- Ru substituting for Al at the Σ5 (210)[001] symmetric tilt grain boundary in L1_2-Al3Sc, areal solute density 1/1.12 nm⁻²: r²SCAN (remark: not checked against measurements) minimum segregation energy over all sites, relative to a substitutional site in bulk Al3Sc (negative if bound) -0.97 eV
- aluminum substituted for scandium at the coincidence interface of Al3Sc(111) and oxygen-terminated alpha-quartz SiO2(0001), substituting on the most open Sc site, one antisite atom per 0.87 nm², matched at 3:4 surface cells, rotated by 30°, SiO2 strained by 1.7% and 1.7%: r²SCAN (remark: not checked against measurements; an idealized interface, with no sites tried inside the SiO2; the partner has distorted; a lower structure may exist) energy of the segregated solute minus that of the solute on a substitutional site in bulk Al3Sc -0.47 eV
- chlorine on Sc sites in the Al3Sc(111) / Ta-terminated WC-type TaN(0001) coincidence interface, areal solute density 1/0.87 nm⁻², commensurate 1:4 surface cells, θ = 0°, ε(TaN) = -1.6%, -1.6%: PBEsol (remark: not checked against measurements; an idealized interface, with no sites tried inside the TaN) minimum segregation energy over all sites, relative to a substitutional site in bulk Al3Sc (negative if bound) -0.95 eV
- Cl substituting for Sc at the coincidence interface of Al3Sc(111) with Ti(0001), one solute atom per 0.87 nm², matched at 1:4 surface cells, rotated by 0°, Ti strained by -1.6% and -1.6%: r²SCAN (remark: not checked against measurements; an idealized interface, with no sites tried inside the Ti) minimum segregation energy over all sites, relative to a substitutional site in bulk Al3Sc (negative if bound) -2.77 eV